Computed values

rev-vdW-DF2 run on the reaction MoOI4* → MoOI3* + I* on Si-terminated Mo3Si(110) finished: transition-state Mo–I bond length for the bond being broken = 3.49 angstrom, imaginary frequency of the transition state (magnitude, rigid slab) = 45 1/cm, q_Bader(ads) at the TS = -1.77 e, ZPVE correction to the forward barrier height = 0.00 eV
r2SCAN+rVV10 run on P21/c monoclinic phase of Hf0.5Zr0.5O2 with Ce dopants occupying 6.25% of cation sites, epitaxially strained to the (001) plane of the polar phase at 0% biaxial strain, in its own lowest-energy orientation, single Hf15Zr15Ce2O64 SQS finished: ρ = 7.959 g/cm³, effective frequency of the polar phonons = 341 1/cm
LAK on r2SCAN geometries run on amorphous Ga2O3, O atom (bonded to 3 Ga; 2.50 Å from the defect) at an O vacancy (charge +2; the missing O was bonded to 3 Ga; nearest metals Ga at 1.8 Å, Ga at 2.2 Å, Ga at 2.4 Å, Ga at 2.4 Å and Ga at 3.2 Å) (remark: such values missed their lab check; a learned potential made the glass; includes a lasting rearrangement of the glass) finished: C_Q (e²qQ/h) of ¹⁷O = 4.36 MHz
HSE06 on r2SCAN geometries run on a-InGaZnO4 (low density, 4.75 g/cc), O atom (bonded to 1 Ga and 2 Zn; 2.92 Å from the defect) at interstitial H (charge +1; as a hydroxyl; nearest metals Zn at 2.4 Å, Ga at 2.5 Å, Zn at 2.7 Å, Zn at 3.3 Å and Zn at 3.3 Å) (remark: such values missed their lab check; a learned potential made the glass; includes a lasting rearrangement of the glass) finished: C_Q (e²qQ/h) of ¹⁷O = 5.92 MHz
rev-vdW-DF2 run on Al(N(CH3)2)(hfac) adsorbed on Al-terminated θ-CuAl2(001), hfac: hexafluoroacetylacetonate finished: longest aluminum-oxygen bond length in the adsorbate = 1.83 angstrom, longest oxygen-carbon bond length in the adsorbate = 1.49 angstrom, longest C-C bond length in the adsorbate = 1.52 angstrom, longest carbon-fluorine bond length in the adsorbate = 1.37 angstrom
PBEsol on rescaled r2SCAN geometries (VASP) run on carborundum (P63mc, No. 186), interstitial copper at a (0001) single Shockley-type stacking fault, (3,1) in Zhdanov notation,, polytype 4H, Zhdanov numbers along the outward normal of the Si face, net charge +1 (remark: not checked against measurements; uncertain by about 0.005 eV from the potential step across the fault) finished: energy of segregation from the guest's lower-energy side of the polar fault to its preferred site within or next to the fault (negative when bound) = 0.010 eV
B3LYP-D4/C-PCM with no outer waters run on water-solvated [VO(C3H2O4)(OH)(H2O)2] complex, distorted octahedral, singlet, ligand bound by 2 carboxyl O; ligand, in any protonation state: malonate finished: highest harmonic frequency = 3840 1/cm
PBEsol + Boltzmann transport with a constant mean free path run on Pb (Fm-3m), r2SCAN structure (remark: not checked against measurements) finished: relative resistivity change in a transverse magnetic field (orbital effect, averaged over three axes, B times mean free path of 100 T nm) = 0.28 %, relative resistivity change in a transverse magnetic field (orbital effect, averaged over three axes, B times mean free path of 1000 T nm) = 16 %, longitudinal orbital MR (three-axis average, field × mean free path = 100 T nm) = 0.18 %, longitudinal orbital MR (three-axis average, field × mean free path = 1000 T nm) = 11 %